DFT results

Formula  System  Functional  Remark  Initial-state O 1s binding-energy shift (relative to its element's mean in the defect-free film) [eV]
amorphous InGaZnO4  O atom (neighbours Ga at 1.88 Å (which has 5 O), Zn at 2.08 Å (4 O), In at 2.12 Å (5 O), Zn at 2.44 Å (5 O)), defect-free, quenched sample 7  DFT-r2SCAN  not checked against measurements; a learned potential made the glass  -0.17